PBEsol ΔSCF on r2SCAN+rVV10 geometries predicts that a surface W atom (bonded to H and 10 W, and to B of the adsorbate; level with the adsorbate-free surface's top heavy atom; one of 2 alike) beside reacted B2H6 (split into BH3 (on W), BH2 (on W) and H (on W)) on clean (110) surface of tungsten (coverage = 0.88/nm2) (remark: its lab check passed, but had no case like this; other products may be lower) has a W 4f7/2 binding energy (referenced to the Fermi level, calibrated to one measured line) of 31.14 eV and an E$_B$(W 4f7/2) − E$_B$(substrate W 4f7/2) of -0.26 eV.